Simulation summary

clean Si(111)-2×2 with adatoms, band of the antisymmetric Si-H stretch of SiH2 bonded to Cl and Si (one mode per cell) at the reacting site after the step SiH2Cl2(g) → SiH2Cl* + Cl* (at an adatom and the nearest rest atom (bare Si and bare Si)), 1.5 nm² cell by PBEsol (remark: not checked against measurements; the product may have lower forms; rough, from few k-points) => infrared intensity per cell, sum of the two in-plane polarizations 100 km/mol
α-cristobalite SiO2(101) slab bearing 4.9 single silanols (≡Si-OH) per square nanometer of surface, band of the O-H stretch of OH bonded to Si (the higher in wavenumber of 2 such; one mode per cell) at the reacting site before the step O-SiH2I* + H2O → O-SiH2(OH)* + HI (earlier: SiH2I2 binds at O-H and loses I as HI), 1.6 nm² cell by r2SCAN+rVV10 (remark: not checked against measurements) => infrared intensity I⊥ (per cell, field perpendicular to the surface plane) 38 km/mol
β-Si3N4(0001) with 6.0 NH2 and 6.0 NH per nm², band of the N-H stretch of weakly hydrogen-bonded NH2 bonded to Si (one mode per cell) at the reacting site after the step N-HfCl3* + NH3 → N-HfCl2(NH2)* + HCl (earlier: HfCl4 binds at N-H and loses Cl as HCl), 1.5 nm² cell by PBEsol (remark: not checked against measurements; the product may have lower forms) => infrared intensity I⊥ (per cell, field perpendicular to the surface plane) 20 km/mol
(NH2 + H)/AlN(10-10) at full coverage (one NH2 atop each surface Al, one H atop each surface N), band of the N-H stretch of weakly hydrogen-bonded NH bonded to three Al (6 modes per cell), 0.9 nm² cell by PBEsol (remark: not checked against measurements; rough, from few k-points) => infrared intensity per cell, sum of the two in-plane polarizations 1700 km/mol
hydroxyl-covered (0001) face of alpha-Al2O3 with 15.3 bridged OH groups/nm², band of the bend of OH bonded to two Al (mixed with the bend of OH bonded to two Al and Hf; the lower in wavenumber of 2 such; 3 modes per cell) at the reacting site after the step O-H* + HfI4 → O-HfI3* + HI, 1.4 nm² cell by r2SCAN+rVV10 (remark: not checked against measurements; the product may have lower forms) => infrared intensity I⊥ (per cell, field perpendicular to the surface plane) 35 km/mol
otherwise H-terminated Ge(110), band of the wag of SiH2 bonded to C and Ge (mixed with the rock of CH3 bonded to Si; Si-C stretch of CH3 bonded to Si; one mode per cell) at the reacting site after the step SiH3CH3(g) → SiH2CH3* + H* (at two bonded surface atoms (bare Ge and bare Ge)), 1.4 nm² cell by PBEsol (remark: not checked against measurements; the product may have lower forms) => infrared intensity I⊥ (per cell, field perpendicular to the surface plane) 12 km/mol
hydroxylated (-111)-oriented monoclinic HfO2 surface with 2.3 × 10¹⁴ terminal and 2.3 × 10¹⁴ bridging OH per cm², band of the O-H stretch of hydrogen-bonded OH bonded to two Hf (the 3rd highest in wavenumber of 3 such; one mode per cell) at the reacting site after the step (O)2HfCl2* + H2O → (O)2HfCl(OH)* + HCl (earlier: HfCl4 binds at O-H and loses Cl as HCl, then the grafted group loses Cl as HCl to another O-H), 1.3 nm² cell by rev-vdW-DF2 (remark: not checked against measurements; the product may have lower forms) => infrared intensity I⊥ (per cell, field perpendicular to the surface plane) 30 km/mol